Computed values

crystal & space group & system & theory & remark & result \\
\hline
intermetallic Fe5Pt4Pd(110) slab & P2/m, No. 10 & slab thickness = 9.2 Å & HSE12s & doubtful: it includes the strain energy of another functional's geometry & surface energy 1.70 J/m² \\
dithallium triselenide (Tl2Se3) & C2/c, No. 15 & (010) surface plane, slab thickness = 9.4 Å & r2SCAN meta-GGA & - & surface energy 0.21 J/m² \\
Co5Ga3 & Cmmm & neutral Co vacancy (site 2 of 3), 32-atom cell, Co-rich & r2SCAN meta-GGA & - & defect formation energy 0.63 eV \\
YAuCuSi2 (yttrium gold copper silicide) & I-4m2, No. 119 & (100) surface plane, slab thickness = 12.1 Å & HSEsol & doubtful & density of states within about 0.2 eV of the Fermi level 0.227 states/eV per atom \\
Cr4AuGaC2 (chromium gold gallium carbide) & P-6m2, No. 187 & neutral Ga_Cr defect (site 1 of 2), cell size N_atoms = 32 & DFT (PBEsol) & doubtful & density of states within about 0.4 eV of the Fermi level 0.874 states/eV per atom; spin polarisation near the Fermi level 8.84 %; net spin moment of the cell 3.782 μB; largest spin moment on one atom 0.777 μB \\
intermetallic Mo4Fe3 & Cmmm, No. 65 & - & DFT (PBEsol) & doubtful & lattice constant a 4.704 Å; lattice constant b 8.152 Å; lattice constant c 4.782 Å \\
InN & F-43m & F substituting for N, 1 in 16 & HSE06 hybrid DFT & doubtful: it includes the strain energy of another functional's geometry & substitution energy -1.67 eV \\
AgInBi & F-43m & - & DFT (PBEsol) & without LO-TO splitting & top optical phonon 110 cm⁻¹ \\